DFT results

In2PAs in P-4m2, #115 ((001) plane strained biaxially by -1.2%) was studied in GFN1-xTB (tight binding), where its volume equals 27.0 Å3/atom.